First-principles data

r²SCAN predicts that Sc2Ir5InSi2 (space group P4/mbm) has an average Bader volume of Sc of 10.1 Å^3, an average Bader volume of Ir of 21.2 Å^3, an average Bader volume of In of 14.7 Å^3 and an average Bader volume of Si of 8.1 Å^3.
r²SCAN predicts that CrRh2O6 (space group P42/mnm) has a G of 104 GPa, a tensile modulus of 274 GPa, a transverse contraction ratio of 0.32, a ρ of 6.48 g/cm³, a K of 249 GPa and a universal anisotropy index A^U of 3.3.
r²SCAN gives WCo2Rh (space group Amm2) a Fermi-level DOS projected onto W 5d orbitals (per eV per W atom) of 0.35, a Fermi-level DOS projected onto Co 3d orbitals (per eV per Co atom) of 0.57 and a Fermi-level DOS projected onto Rh 4d orbitals (per eV per Rh atom) of 0.32.
r²SCAN gives La2Co3Ru (space group Cm) an average Bader volume of La of 20.0 Å^3, an average Bader volume of Co of 15.4 Å^3 and an average Bader volume of Ru of 19.9 Å^3.
r²SCAN predicts that Ag2Pd3Se6 (space group C2/m) has a bare Drude plasma energy of 3.32 eV, a lowest bare plasma energy over all polarisations of 2.95 eV, a lowest plasmon energy of 17.35 eV, a plasmonic FOM (−Re ε/Im ε) at 633 nm of 0.45, a solar absorptance α_s (opaque) of 37 % and a daylight transmission at 10 nm thickness of 27 %.
r²SCAN+rVV10 shifted to the HSE06 gap gives C8H14Br2N2O2 (space group P21/c) an energy at which direct absorption first reaches 1 per micrometre of 5.68 eV, a computed offset of the absorption onset above the band gap of 0.12 eV, an energy at which direct absorption first reaches 10 per micrometre of 5.79 eV, an α_dir(589 nm) of 0.00 per μm and a theoretical maximum power conversion efficiency of a 0.5 μm thick solar cell from direct absorption of 0.0 %.
r²SCAN gives ScCu4Sn (space group F-43m) (remark: elastically unstable) an elastic modulus c11 of 95.3 GPa, an elastic modulus c12 of 136 GPa and an elastic modulus c44 of 54.7 GPa.
r²SCAN gives Ba2MgTaO6 (space group Fm-3m) an electronic density of states N(E_F) with SO coupling of 0.49 per eV per atom.